We ran r2SCAN+rVV10 on Ag3SbSe2S2 (C2) and found that its phonon free energy at 50 K is 24 meV atom⁻¹, its phonon free energy at 100 K is 16 meV atom⁻¹, its phonon free energy at 200 K is -12 meV atom⁻¹, its phonon free energy at 298 K is -51 meV atom⁻¹, its phonon free energy at 600 K is -213 meV atom⁻¹ and its phonon free energy at 1000 K is -489 meV atom⁻¹.